Computed values

We ran r²SCAN on TiVCu2Sn2 (#194) and found that its volume is 16.5 Å³ per atom.
When CdFeF5 (C2/c) is calculated with r²SCAN, the volume is 14.1 Å³ per atom.
When Ca2MnTe3 (#164) is calculated with r²SCAN, the volume is 29.9 Å³ per atom.
We ran r²SCAN on La5Ni2Sn (I4/mcm) and found that its volume is 28.4 Å³ per atom.